Computed values

Task: estimate the SevenNet-l3i5 (machine-learned potential) result for NbHfCaSrO₆ (space group F4̄3m, #216).
Answer: energy of formation -3.0 eV/atom

Task: estimate the rVV10 result for GeSb₂Se₂Te₂ (space group R3m, #160).
Answer: energy of formation -0.2 eV/atom